Computed values

| Crystal | Space group | System | Functional | λe-ph |
|---|---|---|---|---|
| hexagonal N2 Sn1 Ti3 | No. 194 | - | linear response in PBEsol | 0.84 |
| orthorhombic Ge1 O1 Ti3 | No. 63 | spin-orbit: if heavy | linear response in r2SCAN | 0.45 |
| Nb2InC MAX phase | P63/mmc | - | linear response in PBEsol | 0.32 |
| Ti2ZnN | P63/mmc | spin-orbit: if heavy | linear response in r2SCAN | 0.458 |